First-principles data

formula; symmetry; method; ρ [g/cm3]; average nearest-neighbor distance ⟨dNN⟩ [Å]; lattice parameter a [Å]; lattice constant c [Å]; mean first-shell distance at the Sc site [Å]
Sc₂Se₄Zn; R3m, #160; r2SCAN+D3(BJ); 4.462; 2.534; 4.065; 36.77; 2.655